r2SCAN meta-GGA predicts that MoKO$_{3}$F (P2$_{1}$/m) has a V/N of 15.9 Å^3/atom.
r²SCAN+rVV10 gives WBe$_{3}$N$_{4}$ (Pmn2$_{1}$) a modulus of rigidity of 116 GPa and an E of 291 GPa.
r2SCAN meta-GGA predicts that La4HfN5 (R-3m) has a V/N of 16.8 Å^3/atom.
HSE06 hybrid DFT predicts that PdHoSb (P6$_{3}$mc) (remark: 4f levels left out) has a computed bandgap energy of 0.00 eV.
r2SCAN meta-GGA gives Ti$_{8}$Au$_{3}$N$_{6}$ (P6$_{3}$/mmc) a V/N of 11.8 Å^3/atom.
HSEsol gives SnBe$_{7}$Cu$_{16}$Ge$_{8}$Te$_{32}$ (P-4) a V/N of 25.7 Å^3/atom.
r²SCAN+U gives Ti$_{2}$O$_{3}$ (titanium sesquioxide) (Cmcm) a site magnetic moment (max.) of 0.61 μB and a net magnetization of 0.00 T.
r²SCAN+U predicts that Mn$_{2}$Co$_{4}$Cu$_{3}$KO$_{12}$ (P321) has a ΔE$_{f}$ of -1.38 eV atom⁻¹.
r2SCAN meta-GGA gives the (10-12) surface of La2Ni2Se (P63/mmc) a surface energy γ of 0.97 J/m2.
r2SCAN meta-GGA predicts that Au$_{2}$ReNb$_{3}$ (P2/m) has a volumetric mass density of 13.86 g/cm^3, an energy above the convex hull of competing phases of 57 meV per atom, an energy of cohesion of 5.80 eV atom⁻¹ and an electronic density of states at the Fermi level N(E$_{F}$) of 0.50 per eV per atom.
r²SCAN, harmonic gives Ni$_{3}$N (nickel nitride) (Cmmm) a r2SCAN frequency of the lowest optical mode at Γ (negative values denote imaginary frequencies) of 101 1/cm, a frequency of the top phonon branch at Γ at the r2SCAN level, ignoring LO-TO splitting of 638 1/cm, a lowest cell-doubling phonon frequency (r2SCAN, negative if imaginary) of -84 1/cm, a r²SCAN minimum phonon frequency (negative if imaginary, otherwise set to 0) of -84 1/cm and a highest phonon frequency calculated with r2SCAN of 702 1/cm.
r2SCAN meta-GGA gives RhMoSi$_{2}$ (P2$_{1}$) a modulus of rigidity of 95 GPa and an E of 247 GPa.